First-principles data

interstitially incorporated O close to where the SiO₂ film meets the Si(001) substrate in model 3 (6.7 Å into the Si from interface 2, bonded to 2 Si at charge 0, Fermi level at the VBM of Si, against O2 molecules) was studied in HSE (remark: one site in one model; not converged with the cell's size; not checked against measurements), where its formation energy for a defect charge of 0 equals -2.78 eV. A C atom (in C9H24HfN3; bonded to 3 H and N; C-N 1.45 Å; one of 2 alike) of reacted Hf(NEtMe)4 (split into C9H24HfN3 (on Al and N) and C3H8N (on Al)) on bare AlN(10-10) (coverage 0.59 per nm²) was studied in r²SCAN on r²SCAN+rVV10 geometries (remark: other products may be lower), where its ground-state q_Bader(C) equals 0.44 e, its atoms-in-molecules (AIM) charge on C with the core vacancy present and its charge counted equals -0.75 e, its gain in QTAIM electron population of the adsorbate due to the core hole (exaggerates the charge transfer) equals 0.22 and its CLS_max − CLS_min for C 1s over like atoms (initial state) equals 0.55 eV. Within r²SCAN on r²SCAN+rVV10 geometries, a surface Ta atom (bonded to 5 N, and to 2 N of the adsorbate; 0.5 Å below the adsorbate-free surface's top heavy atom) beside intact adsorbed N2 on clean, distorted cubic TaN(100) surface (adsorbed at a surface density of 0.65 × 10¹⁴ per cm²) (remark: the thin slab distorts; the surface is metastable, as it has a lower form) is found to have a ground-state q_Bader(Ta) of 1.93 e and an atoms-in-molecules (AIM) charge on Ta with the core vacancy present and its charge counted of 1.47 e. a shorted capacitor of wurtzite Al0.67Sc0.33N (0001) between Mo(110) electrodes (8 cation planes thick, ordered alloy with zigzag chains of the rarer cation, bcc Mo strained to fit the film, abrupt single-domain model, with 1 N removed and 1 O added for each outermost cation at its top interface, polarized away from the top interface, at the interface that the polarization points away from) was studied in r²SCAN+rVV10 (remark: not checked against measurements), where its interlayer spacing between the last cation layer of the film and the first electrode layer equals 2.82 Å, its buckling of the interfacial electrode plane equals 0.34 Å, its electrode Bader charge (half nearest the interface) equals -1.16 e/nm², its average net Bader charge of the outermost O in the film equals -1.64 e and its maximum O–cation rumpling at the film's termination (positive for O outward) equals 0.32 Å. subsurface interstitial N under the Nb(110) surface (1.6 N atoms/nm², most stable site up to 2.15 Å deep) was studied in r²SCAN+rVV10 on rescaled rev-vdW-DF2 geometries (remark: the same calculation in rev-vdW-DF2 missed its lab check on pure metals), where its E_abs(N) vs. NH₃(g) − 3/2 H₂(g) (exothermic if < 0) equals -1.60 eV and its energy relative to the adsorbed state N* equals 0.41 eV. Within r²SCAN+rVV10, the reaction O-H* + Sn(OMe)4 → O-Sn(OMe)3* + MeOH (first ligand exchange) on hydroxylated rutile SnO₂(110) with 4.7 terminal and 4.7 bridging OH groups per nm² (surface cell area 1.29 nm²) (remark: not checked against measurements; sensitive to the slab's thickness) is found to have a reaction energy at the most stable site found, from separated reactants to separated products of -1.21 eV. An O atom (bonded to 1 In, 1 Ga and 1 Zn; 3.73 Å from the defect) at interstitial H (charge -1; as H on metal; nearest metals In at 1.8 Å, In at 2.2 Å, Zn at 2.4 Å, Ga at 3.1 Å and Ga at 3.3 Å) in amorphous InGaZnO4 was studied in r²SCAN (remark: not checked against measurements; a learned potential made the glass; usually not the lowest form at this charge; includes a lasting rearrangement of the glass; without the cell's charged background, about 0.2 eV higher per unit of positive charge; with the core hole its sign may differ), where its initial-state oxygen 1s core-electron binding energy minus its mean value in the film without defects equals -0.12 eV and its initial-state chemical shift of the O 1s XPS binding energy from the same atom's defect-free value equals -0.13 eV. An O atom (bonded to 1 In and 2 Ga; 3.74 Å from the defect) at an O vacancy holding one H (charge -1; as H on metal; the missing O was bonded to 1 In and 2 Ga; nearest metals In at 1.8 Å, Ga at 1.8 Å, Ga at 2.4 Å, Ga at 3.2 Å and Ga at 3.3 Å) in amorphous InGaZnO_x (In/Ga/Zn molar ratio 1/4/1) was studied in r²SCAN (remark: not checked against measurements; a learned potential made the glass; metals trap two of the electrons, and in HSE06 such forms are almost never as stable as charge +1; without the cell's charged background, about 0.2 eV higher per unit of positive charge; with the core hole its sign may differ), where its initial-state oxygen 1s core-electron binding energy minus its mean value in the film without defects equals 0.19 eV and its initial-state chemical shift of the O 1s XPS binding energy from the same atom's defect-free value equals 0.06 eV.